Relaxed structures from a DFT study of a Si vacancy near the interface of SiO2 on the polar faces of 4H-SiC (model 4)

They can include metastable forms and reference structures, such as a clean host or a free molecule. Learned potentials proposed many of the starting structures, and made any amorphous part.

A periodic cell (C92H8O62Si117, charge -2), relaxed in r2SCAN:
279
Lattice="11.0972 0 0 -0.4268 11.089 0 -0.2095 -0.4619 25.8273" pbc="T T T"
C 10.024 9.151 0.438
C 1.684 0.519 0.665
C 9.746 1.123 0.717
C 6.716 1.93 0.7
C 0.747 3.346 0.714
C 8.876 4.122 0.65
C 2.416 8.387 0.659
C 7.159 9.984 0.705
C 4.179 10.692 0.743
C 5.918 4.726 0.835
C 2.939 5.546 0.798
C -0.068 6.288 0.752
C 8.025 7.005 0.817
C 3.794 2.599 0.86
C 5.085 7.744 0.852
Si 8.978 10.423 1.206
Si 6.319 0.167 1.265
Si 0.394 1.558 1.326
Si 8.472 2.36 1.295
Si 10.592 4.576 1.334
Si 1.624 6.783 1.321
Si 9.767 7.579 1.263
Si 3.277 0.85 1.363
Si 2.469 3.808 1.357
Si 7.623 5.302 1.387
Si 4.642 6.013 1.383
Si 6.797 8.248 1.393
Si 5.447 3.068 1.533
Si 3.902 9.028 1.562
C 6.36 0.133 3.208
C 0.379 1.595 3.237
C 8.484 2.349 3.217
C 10.612 4.562 3.239
C 1.676 6.792 3.224
C 9.776 7.529 3.206
C 8.933 10.456 3.17
C 3.368 0.853 3.271
C 2.498 3.815 3.266
C 7.634 5.294 3.28
C 4.665 6.022 3.283
C 6.79 8.26 3.28
C 5.489 3.066 3.368
C 3.83 8.991 3.374
C 0.843 9.71 3.362
Si 1.652 0.32 3.834
Si 9.775 1.09 3.816
Si -0.05 6.306 3.832
Si 10.249 9.248 3.802
Si 7.236 9.992 3.836
Si 6.795 1.836 3.883
Si 3.763 2.567 3.906
Si 0.788 3.312 3.858
Si 8.918 4.061 3.868
Si 5.938 4.801 3.917
Si 2.935 5.544 3.864
Si 8.091 7.034 3.864
Si 5.104 7.748 3.923
Si 2.065 8.524 3.881
Si 4.232 10.743 3.897
C 9.765 1.102 5.743
C -0.044 6.287 5.744
C 1.662 0.38 5.775
C 6.793 1.838 5.784
C 3.787 2.58 5.794
C 0.798 3.324 5.761
C 8.919 4.056 5.769
C 5.938 4.802 5.799
C 2.943 5.542 5.763
C 8.07 7.021 5.77
C 5.091 7.754 5.803
C 2.106 8.484 5.796
C 10.187 9.24 5.755
C 7.214 9.986 5.754
C 4.235 10.726 5.789
Si 8.073 0.609 6.396
Si 5.081 1.353 6.41
Si 2.075 2.092 6.394
Si 10.196 2.819 6.387
Si 7.22 3.564 6.406
Si 4.22 4.307 6.39
Si 1.229 5.049 6.369
Si 9.35 5.787 6.379
Si 6.367 6.526 6.409
Si 3.373 7.264 6.403
Si 0.379 8.018 6.375
Si 8.497 8.754 6.38
Si 5.515 9.491 6.402
Si 2.512 10.228 6.386
Si -0.472 10.962 6.369
C -0.05 -0.115 8.286
C 8.065 0.611 8.31
C 5.084 1.349 8.316
C 2.083 2.109 8.295
C 10.194 2.822 8.308
C 7.219 3.564 8.315
C 4.227 4.303 8.281
C 1.232 5.049 8.27
C 9.341 5.782 8.285
C 6.35 6.523 8.304
C 3.375 7.26 8.3
C 0.375 8.01 8.29
C 8.481 8.748 8.292
C 5.51 9.488 8.316
C 2.521 10.231 8.295
Si 1.664 0.383 8.89
Si 9.766 1.096 8.934
Si 6.79 1.842 8.939
Si 3.795 2.584 8.898
Si 0.802 3.336 8.914
Si 8.929 4.061 8.93
Si 5.927 4.793 8.91
Si 2.944 5.528 8.884
Si -0.046 6.275 8.884
Si 8.055 7.018 8.893
Si 5.073 7.762 8.922
Si 2.093 8.5 8.893
Si 10.19 9.254 8.892
Si 7.218 9.98 8.936
Si 4.222 10.711 8.936
C 1.669 0.394 10.773
C 6.788 1.844 10.847
C 3.8 2.577 10.778
C 0.798 3.342 10.823
C 8.93 4.065 10.847
C 5.918 4.786 10.802
C 2.945 5.513 10.76
C -0.044 6.272 10.769
C 8.046 7.015 10.773
C 5.067 7.766 10.827
C 2.09 8.497 10.783
C 10.193 9.258 10.785
C 9.756 1.094 10.855
C 7.217 9.983 10.851
C 4.221 10.706 10.856
Si 9.77 7.515 11.336
Si 3.373 0.881 11.437
Si 0.375 1.608 11.418
Si 5.478 3.06 11.447
Si 2.53 3.787 11.418
Si 7.62 5.289 11.418
Si 4.634 6.027 11.399
Si 1.674 6.751 11.36
Si 6.785 8.254 11.437
Si 0.819 9.758 11.366
Si 6.36 0.121 11.485
Si 8.492 2.345 11.492
Si 10.634 4.585 11.495
Si 3.769 8.977 11.485
Si 8.922 10.448 11.518
C 1.708 6.698 13.208
C 9.761 7.512 13.16
C 0.857 9.805 13.216
C 0.358 1.614 13.282
C 2.641 3.669 13.325
C 7.579 5.276 13.305
C 4.612 6.03 13.275
C 6.789 8.245 13.336
C 6.355 0.123 13.392
C 3.407 1.032 13.361
C 8.471 2.357 13.421
C 5.322 3.013 13.37
C 10.658 4.608 13.514
C 3.747 8.977 13.471
C 8.927 10.417 13.565
C 3.785 2.578 13.794
Si 8.109 7.015 13.828
Si 1.675 0.424 13.881
Si 5.824 4.774 13.899
Si 2.944 5.462 13.877
Si 0.013 6.479 13.947
Si 5.098 7.707 13.939
Si 1.913 8.428 13.94
Si 9.787 1.111 14.012
Si 6.738 1.861 14.015
Si 0.869 3.288 13.971
Si 8.87 4.11 14.024
Si 10.359 9.107 13.953
Si 4.194 10.76 13.978
Si 7.14 9.939 14.077
H 3.769 2.593 14.887
C 0.392 8.016 15.166
O 8.428 6.97 15.446
O 1.5 0.454 15.534
O 5.656 4.89 15.532
O 2.831 5.428 15.512
O 10.058 1.224 15.649
O 6.92 1.915 15.649
O 0.894 3.029 15.62
O 8.59 4.333 15.65
O 5.368 7.494 15.559
O 4.237 10.69 15.624
O 6.747 9.86 15.707
Si 0.472 1.55 16.189
H 0.394 8.072 16.248
Si 8.446 5.729 16.492
Si 5.604 6.194 16.515
Si 5.427 10.214 16.625
Si 2.891 5.491 17.12
Si 6.705 1.848 17.245
O 7.038 6.007 17.306
O 9.778 5.71 17.39
O 1.434 6.1 17.51
O 4.3 6.256 17.483
O 6.233 0.355 17.591
O 5.496 2.86 17.577
O 0.563 1.482 17.778
O 4.823 9.195 17.755
O 3.174 4.105 17.907
O 7.996 2.035 18.218
Si -0.032 6.194 18.22
O -0.38 7.75 18.531
Si 4.448 3.426 18.665
O 10.492 10.376 19.092
Si 0.222 0.867 19.233
Si 4.551 9.604 19.319
O 3.916 -0.275 19.495
O 3.726 2.269 19.479
O 0.046 5.206 19.517
Si -0.039 8.939 19.579
O 5.375 4.311 19.678
O 1.567 8.977 19.69
O 10.085 1.75 19.819
Si 8.465 1.964 19.79
O 5.947 9.961 19.985
O 1.566 0.924 20.133
Si 3.186 0.967 20.222
O 2.231 6.443 20.196
O 4 8.339 20.172
O 7.9 3.379 20.389
Si 2.494 7.999 20.594
O 7.887 0.762 20.721
Si 1.069 5.429 20.74
Si 6.421 3.896 20.87
O 8.254 9.311 20.917
O 10.554 8.474 21.035
Si 7.031 10.331 21.089
O 1.796 4.14 21.397
O 5.779 2.603 21.587
O 8.533 6.78 21.702
O 3.63 1.105 21.778
Si 9.142 8.285 21.796
O 6.531 5.153 21.869
O 0.344 6.162 21.98
O 2.087 8.202 22.154
Si 4.558 2.184 22.544
O 6.482 10.044 22.586
Si 7.481 6.123 22.757
O 3.783 3.549 22.941
Si 2.416 4.378 22.908
Si 1.309 7.027 22.992
O 2.557 5.972 23.263
O 6.601 7.376 23.383
O 9.184 8.606 23.365
Si 6.204 8.939 23.757
O 5.198 1.565 23.898
O 8.233 5.184 23.876
O 0.954 1.438 24.038
O 7.637 2.574 24.045
O 4.581 8.994 23.967
O 2.924 -0.378 24.109
O 10.114 3.278 24.09
O 1.459 3.932 24.09
O 0.289 7.479 24.133
O -0.038 10.075 24.053
Si 8.65 3.744 24.591
Si 10.338 8.72 24.571
Si 1.427 0.021 24.733
Si 0.463 2.826 24.697
Si 6.269 2.295 24.887
Si 3.457 9.695 24.891
O 6.96 9.5 25.061
O 5.742 3.856 25.235
O 2.355 8.36 25.255
H 9.554 0.68 25.444
H 2.766 5.09 25.534
H -0.257 5.805 25.485
H 3.628 2.131 25.594
H 7.781 6.564 25.555
H 4.809 7.3 25.588

A periodic cell (C92H8O62Si117, net moment 2 μB), relaxed in r2SCAN:
279
Lattice="11.0972 0 0 -0.4268 11.089 0 -0.2095 -0.4619 25.8273" pbc="T T T"
C 10.001 9.144 0.439
C 8.882 4.119 0.644
C 2.415 8.399 0.628
C 1.685 0.541 0.67
C 9.739 1.125 0.72
C 6.715 1.923 0.691
C 0.757 3.33 0.709
C -0.058 6.276 0.746
C 7.17 9.97 0.687
C 4.19 10.678 0.733
C 3.779 2.578 0.839
C 5.919 4.715 0.816
C 2.947 5.536 0.781
C 8.037 7.014 0.796
C 5.092 7.736 0.835
Si 6.33 0.166 1.264
Si 8.456 2.371 1.3
Si 10.59 4.564 1.339
Si 1.64 6.772 1.302
Si 9.767 7.522 1.306
Si 8.938 10.459 1.25
Si 3.336 0.837 1.393
Si 0.349 1.593 1.359
Si 2.474 3.808 1.359
Si 7.626 5.296 1.38
Si 4.648 6.006 1.374
Si 6.794 8.242 1.392
Si 5.449 3.059 1.525
Si 3.909 9.015 1.548
C 6.356 0.133 3.2
C 0.369 1.605 3.244
C 8.478 2.352 3.215
C 10.609 4.563 3.235
C 1.672 6.796 3.205
C 9.77 7.526 3.212
C 8.92 10.463 3.177
C 3.369 0.853 3.275
C 2.495 3.815 3.258
C 7.631 5.295 3.268
C 4.664 6.021 3.27
C 6.787 8.259 3.272
C 5.486 3.065 3.356
C 3.826 8.992 3.358
C 0.82 9.73 3.391
Si 9.76 1.103 3.843
Si -0.048 6.299 3.845
Si 10.198 9.243 3.833
Si 7.216 9.99 3.85
Si 1.653 0.369 3.865
Si 6.789 1.838 3.891
Si 3.767 2.578 3.916
Si 0.787 3.327 3.873
Si 8.912 4.064 3.877
Si 5.934 4.801 3.918
Si 2.938 5.545 3.864
Si 8.074 7.027 3.876
Si 5.101 7.743 3.924
Si 2.086 8.502 3.884
Si 4.237 10.739 3.91
C 9.759 1.105 5.745
C -0.048 6.289 5.739
C 10.186 9.244 5.748
C 1.657 0.378 5.769
C 6.788 1.84 5.779
C 3.784 2.582 5.789
C 0.793 3.326 5.759
C 8.914 4.059 5.765
C 5.934 4.803 5.79
C 2.938 5.546 5.753
C 8.065 7.022 5.765
C 5.086 7.756 5.793
C 2.092 8.495 5.777
C 7.209 9.988 5.751
C 4.232 10.727 5.785
Si 8.065 0.612 6.408
Si 5.078 1.356 6.42
Si 2.074 2.101 6.404
Si 10.19 2.825 6.399
Si 7.214 3.566 6.414
Si 4.218 4.311 6.395
Si 1.227 5.052 6.378
Si 9.344 5.787 6.387
Si 6.36 6.526 6.415
Si 3.37 7.265 6.402
Si 0.373 8.015 6.385
Si 8.485 8.753 6.388
Si 5.51 9.491 6.412
Si 2.513 10.231 6.396
Si 10.617 10.968 6.383
C -0.053 -0.113 8.282
C 8.06 0.613 8.308
C 5.08 1.35 8.313
C 2.079 2.109 8.29
C 10.19 2.824 8.305
C 7.214 3.566 8.312
C 4.222 4.306 8.276
C 1.228 5.05 8.265
C 9.337 5.784 8.281
C 6.345 6.526 8.299
C 3.368 7.265 8.289
C 0.371 8.012 8.283
C 8.479 8.751 8.285
C 5.506 9.49 8.312
C 2.517 10.232 8.289
Si 1.661 0.384 8.899
Si 9.761 1.098 8.944
Si 6.785 1.845 8.947
Si 3.792 2.586 8.905
Si 0.798 3.338 8.922
Si 8.924 4.063 8.939
Si 5.923 4.795 8.916
Si 2.94 5.531 8.889
Si -0.05 6.275 8.892
Si 8.05 7.019 8.899
Si 5.068 7.765 8.928
Si 2.088 8.502 8.9
Si 10.186 9.255 8.9
Si 7.214 9.982 8.944
Si 4.22 10.713 8.944
C 1.666 0.396 10.77
C 6.785 1.846 10.845
C 3.796 2.579 10.775
C 0.796 3.344 10.82
C 8.926 4.067 10.845
C 5.914 4.788 10.8
C 2.942 5.516 10.756
C -0.047 6.273 10.766
C 8.042 7.016 10.769
C 5.062 7.767 10.822
C 2.087 8.498 10.78
C 10.19 9.259 10.782
C 7.214 9.984 10.848
C 9.753 1.095 10.852
C 4.217 10.708 10.853
Si 9.766 7.516 11.339
Si 3.371 0.883 11.441
Si 0.372 1.61 11.421
Si 2.527 3.79 11.422
Si 7.616 5.291 11.422
Si 4.63 6.029 11.403
Si 1.671 6.753 11.363
Si 6.78 8.255 11.44
Si 0.815 9.759 11.369
Si 6.357 0.122 11.489
Si 8.489 2.347 11.497
Si 5.475 3.062 11.451
Si 10.631 4.586 11.501
Si 3.766 8.978 11.49
Si 8.919 10.45 11.525
C 1.705 6.699 13.206
C 9.758 7.513 13.158
C 0.855 9.806 13.213
C 0.356 1.615 13.28
C 2.639 3.671 13.323
C 7.576 5.277 13.305
C 4.609 6.032 13.274
C 6.785 8.246 13.333
C 6.353 0.124 13.39
C 3.406 1.033 13.36
C 8.469 2.359 13.421
C 5.319 3.015 13.369
C 10.656 4.609 13.511
C 3.744 8.979 13.468
C 8.925 10.418 13.559
C 3.783 2.579 13.792
Si 8.106 7.016 13.831
Si 1.674 0.425 13.881
Si 5.821 4.776 13.903
Si 2.941 5.464 13.881
Si 0.01 6.481 13.948
Si 5.095 7.709 13.942
Si 1.91 8.429 13.941
Si 9.785 1.113 14.015
Si 6.736 1.862 14.016
Si 0.868 3.289 13.973
Si 8.868 4.112 14.027
Si 10.357 9.108 13.954
Si 4.193 10.76 13.982
Si 7.14 9.94 14.076
H 3.766 2.594 14.886
C 0.389 8.017 15.165
O 8.427 6.973 15.445
O 1.5 0.452 15.53
O 5.652 4.892 15.533
O 2.82 5.431 15.513
O 10.058 1.222 15.649
O 6.918 1.917 15.648
O 0.893 3.029 15.619
O 5.365 7.496 15.56
O 4.242 10.685 15.626
O 8.591 4.337 15.651
O 6.753 9.859 15.703
Si 0.474 1.548 16.187
H 0.392 8.074 16.247
Si 8.443 5.732 16.494
Si 5.601 6.197 16.517
Si 5.436 10.212 16.624
Si 2.888 5.492 17.122
Si 6.706 1.847 17.244
O 7.035 6.01 17.308
O 9.775 5.718 17.394
O 1.435 6.105 17.525
O 4.297 6.256 17.485
O 6.243 0.352 17.592
O 5.493 2.854 17.581
O 0.575 1.473 17.776
O 4.84 9.19 17.759
O 3.17 4.105 17.91
O 7.998 2.04 18.218
Si -0.036 6.199 18.22
O -0.38 7.754 18.55
Si 4.446 3.427 18.662
O 10.485 10.383 19.116
Si 0.227 0.875 19.231
Si 4.551 9.612 19.311
O 3.906 -0.273 19.471
O 3.73 2.281 19.503
O 0.038 5.218 19.529
Si -0.037 8.947 19.586
O 5.376 4.308 19.681
O 1.567 8.986 19.715
O 10.101 1.773 19.815
Si 8.482 1.972 19.78
O 5.926 9.993 20.009
O 1.565 0.928 20.144
Si 3.184 0.964 20.209
O 2.236 6.447 20.222
O 4.006 8.35 20.18
O 7.909 3.379 20.395
Si 2.503 8.006 20.598
O 7.93 0.76 20.721
Si 1.067 5.431 20.739
Si 6.425 3.885 20.858
O 8.233 9.274 20.904
O 10.561 8.482 21.056
Si 7.046 10.341 21.074
O 1.792 4.139 21.402
O 5.794 2.588 21.588
O 8.552 6.749 21.702
O 3.632 1.079 21.776
Si 9.136 8.259 21.765
O 6.527 5.133 21.88
O 0.353 6.158 22.002
O 2.104 8.206 22.173
Si 4.563 2.166 22.522
O 6.537 10.061 22.596
Si 7.484 6.101 22.742
O 3.787 3.526 22.942
Si 2.432 4.37 22.896
Si 1.341 7.014 22.987
O 2.577 5.959 23.281
O 6.631 7.37 23.382
O 9.178 8.579 23.36
Si 6.251 8.938 23.733
O 5.193 1.546 23.893
O 8.24 5.176 23.882
O 7.646 2.555 24.046
O 4.63 9.003 23.953
O 2.938 -0.393 24.121
O 0.98 1.431 24.064
O 10.12 3.259 24.09
O 1.478 3.923 24.094
O -0.036 10.058 24.086
O 0.316 7.47 24.151
Si 10.346 8.679 24.5
Si 8.651 3.733 24.576
Si 1.448 0.01 24.68
Si 0.471 2.836 24.686
Si 6.267 2.282 24.865
Si 3.499 9.672 24.869
O 7.008 9.482 25.056
O 5.737 3.842 25.224
O 2.413 8.327 25.209
H 9.546 0.677 25.448
H 2.777 5.078 25.518
H -0.273 5.799 25.479
H 7.788 6.559 25.533
H 3.627 2.12 25.573
H 4.821 7.29 25.57

A periodic cell (C92H8O62Si117, charge -1, net moment 1 μB), relaxed in r2SCAN:
279
Lattice="11.0972 0 0 -0.4268 11.089 0 -0.2095 -0.4619 25.8273" pbc="T T T"
C 9.999 9.158 0.441
C 8.881 4.12 0.647
C 1.654 0.486 0.695
C 9.736 1.131 0.723
C 6.713 1.918 0.693
C 0.751 3.333 0.715
C 2.369 8.392 0.671
C 7.166 9.972 0.692
C 4.176 10.663 0.739
C 3.78 2.561 0.849
C 5.923 4.713 0.823
C 2.95 5.508 0.788
C -0.05 6.278 0.754
C 8.05 7.017 0.802
C 5.107 7.729 0.838
Si 8.938 10.465 1.244
Si 6.307 0.154 1.255
Si 0.369 1.575 1.344
Si 8.455 2.369 1.298
Si 10.596 4.568 1.336
Si 1.666 6.778 1.284
Si 9.782 7.529 1.301
Si 3.298 0.815 1.374
Si 2.477 3.794 1.354
Si 7.628 5.299 1.378
Si 4.646 6.003 1.366
Si 6.795 8.238 1.386
Si 5.442 3.053 1.522
Si 3.878 8.98 1.525
C 6.351 0.131 3.2
C 0.366 1.607 3.244
C 8.475 2.352 3.216
C 10.607 4.564 3.237
C 1.672 6.791 3.206
C 9.771 7.528 3.214
C 8.916 10.465 3.178
C 3.363 0.85 3.274
C 2.494 3.811 3.261
C 7.63 5.295 3.27
C 4.663 6.018 3.271
C 6.787 8.258 3.273
C 5.483 3.063 3.358
C 3.823 8.986 3.353
C 0.813 9.732 3.414
Si 9.761 1.105 3.834
Si -0.044 6.3 3.836
Si 10.193 9.245 3.831
Si 7.212 9.99 3.842
Si 1.649 0.372 3.856
Si 6.785 1.835 3.884
Si 3.763 2.571 3.908
Si 0.785 3.325 3.865
Si 8.911 4.064 3.871
Si 5.931 4.8 3.912
Si 2.935 5.542 3.856
Si 8.074 7.028 3.87
Si 5.096 7.744 3.914
Si 2.087 8.498 3.871
Si 4.229 10.732 3.894
C 9.757 1.105 5.745
C -0.05 6.289 5.74
C 1.654 0.38 5.773
C 6.786 1.839 5.779
C 3.782 2.581 5.79
C 0.792 3.327 5.761
C 8.912 4.059 5.766
C 5.933 4.802 5.791
C 2.937 5.545 5.754
C 8.063 7.022 5.766
C 5.084 7.755 5.792
C 2.089 8.495 5.777
C 10.182 9.244 5.753
C 7.206 9.988 5.751
C 4.229 10.726 5.782
Si 8.063 0.611 6.402
Si 5.075 1.354 6.412
Si 2.072 2.101 6.399
Si 10.189 2.825 6.394
Si 7.212 3.565 6.408
Si 4.216 4.31 6.389
Si 1.226 5.052 6.372
Si 9.343 5.787 6.382
Si 6.357 6.526 6.408
Si 3.367 7.266 6.395
Si 0.372 8.015 6.379
Si 8.482 8.753 6.385
Si 5.506 9.49 6.404
Si 2.51 10.232 6.388
Si 10.615 10.969 6.378
C -0.055 -0.113 8.283
C 8.059 0.613 8.308
C 5.078 1.35 8.313
C 2.077 2.11 8.291
C 10.189 2.825 8.306
C 7.213 3.566 8.312
C 4.221 4.306 8.276
C 1.227 5.051 8.266
C 9.336 5.784 8.282
C 6.344 6.525 8.299
C 3.366 7.265 8.288
C 0.369 8.013 8.284
C 8.477 8.751 8.287
C 5.504 9.49 8.311
C 2.515 10.233 8.289
Si 1.659 0.385 8.894
Si 9.759 1.099 8.939
Si 6.784 1.845 8.942
Si 3.791 2.586 8.9
Si 0.797 3.339 8.918
Si 8.922 4.063 8.934
Si 5.921 4.795 8.912
Si 2.939 5.531 8.884
Si -0.051 6.276 8.887
Si 8.049 7.019 8.895
Si 5.067 7.765 8.922
Si 2.087 8.503 8.895
Si 10.185 9.256 8.896
Si 7.212 9.982 8.939
Si 4.218 10.713 8.939
C 1.665 0.396 10.77
C 6.784 1.847 10.845
C 3.796 2.579 10.775
C 0.795 3.345 10.82
C 8.925 4.068 10.845
C 5.914 4.789 10.8
C 2.941 5.517 10.755
C -0.048 6.274 10.766
C 8.041 7.017 10.769
C 5.061 7.768 10.822
C 2.086 8.499 10.779
C 10.189 9.26 10.782
C 7.212 9.984 10.848
C 9.751 1.096 10.853
C 4.216 10.708 10.853
Si 9.765 7.517 11.337
Si 3.37 0.884 11.438
Si 0.371 1.611 11.418
Si 5.474 3.063 11.448
Si 2.527 3.791 11.419
Si 7.615 5.291 11.42
Si 4.629 6.03 11.4
Si 1.67 6.753 11.36
Si 6.78 8.256 11.437
Si 0.814 9.759 11.366
Si 6.356 0.123 11.486
Si 8.488 2.348 11.494
Si 10.63 4.587 11.498
Si 3.765 8.979 11.486
Si 8.918 10.451 11.521
C 1.704 6.7 13.205
C 9.758 7.514 13.157
C 0.854 9.807 13.212
C 0.355 1.616 13.279
C 2.638 3.672 13.323
C 7.575 5.279 13.306
C 4.608 6.033 13.273
C 6.785 8.247 13.332
C 6.353 0.125 13.39
C 3.405 1.034 13.36
C 8.469 2.361 13.421
C 5.319 3.016 13.369
C 10.656 4.611 13.511
C 3.743 8.98 13.468
C 8.924 10.419 13.559
C 3.782 2.58 13.792
Si 8.106 7.018 13.83
Si 1.673 0.425 13.879
Si 5.821 4.777 13.901
Si 2.94 5.465 13.879
Si 0.01 6.482 13.947
Si 5.094 7.71 13.94
Si 1.91 8.43 13.94
Si 9.784 1.114 14.012
Si 6.736 1.864 14.015
Si 0.867 3.29 13.971
Si 8.868 4.114 14.027
Si 10.356 9.109 13.952
Si 4.192 10.761 13.98
Si 7.139 9.941 14.075
H 3.765 2.596 14.885
C 0.389 8.018 15.164
O 8.429 6.976 15.446
O 1.499 0.453 15.529
O 5.652 4.894 15.533
O 2.821 5.434 15.512
O 10.057 1.224 15.647
O 6.92 1.92 15.647
O 0.893 3.029 15.618
O 5.366 7.498 15.558
O 4.241 10.686 15.626
O 8.597 4.342 15.653
O 6.753 9.861 15.703
Si 0.473 1.549 16.187
H 0.391 8.074 16.246
Si 8.447 5.737 16.497
Si 5.601 6.199 16.516
Si 5.436 10.214 16.625
Si 2.888 5.494 17.122
Si 6.708 1.851 17.244
O 7.036 6.013 17.306
O 9.775 5.726 17.403
O 1.433 6.102 17.524
O 4.297 6.261 17.483
O 6.242 0.357 17.589
O 5.497 2.86 17.578
O 0.571 1.474 17.775
O 4.843 9.193 17.76
O 3.175 4.107 17.905
O 8.001 2.041 18.217
Si -0.033 6.207 18.232
O -0.368 7.766 18.545
Si 4.449 3.43 18.663
O 10.488 10.387 19.119
Si 0.228 0.878 19.234
Si 4.557 9.615 19.316
O 3.912 -0.269 19.466
O 3.731 2.28 19.49
O 0.04 5.236 19.544
Si -0.033 8.952 19.597
O 5.378 4.313 19.678
O 1.57 8.998 19.728
O 10.1 1.778 19.813
Si 8.48 1.974 19.784
O 5.937 9.993 20.004
O 1.571 0.934 20.137
Si 3.19 0.967 20.21
O 2.239 6.461 20.215
O 4.009 8.356 20.181
O 7.905 3.381 20.392
Si 2.506 8.015 20.612
O 7.929 0.76 20.718
Si 1.075 5.449 20.756
Si 6.423 3.891 20.864
O 8.242 9.279 20.908
O 10.559 8.478 21.056
Si 7.049 10.339 21.083
O 1.802 4.151 21.4
O 5.787 2.594 21.583
O 8.549 6.754 21.707
O 3.639 1.081 21.77
Si 9.139 8.263 21.782
O 6.526 5.142 21.876
O 0.375 6.176 22.017
O 2.117 8.21 22.184
Si 4.563 2.165 22.531
O 6.538 10.064 22.596
Si 7.479 6.11 22.752
O 3.783 3.523 22.944
Si 2.429 4.371 22.905
Si 1.36 7.028 23.023
O 2.591 5.958 23.287
O 6.621 7.379 23.376
O 9.18 8.581 23.369
Si 6.228 8.947 23.743
O 5.203 1.548 23.89
O 8.232 5.177 23.882
O 4.618 9.029 23.945
O 7.645 2.557 24.047
O 2.937 -0.367 24.134
O 0.972 1.428 24.077
O 10.117 3.263 24.092
O 1.462 3.925 24.086
O -0.038 10.072 24.057
O 0.303 7.472 24.156
Si 10.358 8.702 24.511
Si 8.651 3.734 24.584
Si 1.443 0.003 24.725
Si 0.468 2.829 24.696
Si 6.27 2.28 24.873
Si 3.451 9.643 24.878
O 7.006 9.479 25.058
O 5.74 3.84 25.227
O 2.415 8.326 25.189
H 9.543 0.679 25.451
H 2.782 5.056 25.525
H -0.27 5.801 25.487
H 7.797 6.564 25.539
H 3.623 2.104 25.583
H 4.823 7.285 25.573
